Computed values

Within r²SCAN+rVV10, La3BiS2 in P-3m1 is found to have a compression modulus of 73 GPa. Within DFT-r2SCAN, iron monoaluminide (FeAl) in No. 123 is found to have a compression modulus of 110 GPa. When FeAl (B2, Pm-3m) is measured, the bulk modulus is 152 GPa. Within r²SCAN+D4, GeSb4Te4 in No. 164 is found to have a compression modulus of 34 GPa. K2NaAlAs2 in No. 72 was studied in r²SCAN+rVV10, where its compression modulus equals 27 GPa.